Computed values

| Formula | Space group | Theory | Calculated bandgap [eV] |
|---|---|---|---|
| RhPS | Pca21 | HSE06 | 2.21 |
| NiMo2O7 | Pbcn | r2SCAN+U+rVV10 | 2.23 |
| K2O3Pb2 | I2_13, no. 199 | r2SCAN+rVV10 | 1.88 |
| N6P3Ti | C2/c, no. 15 | r2SCAN+rVV10 | 0.95 |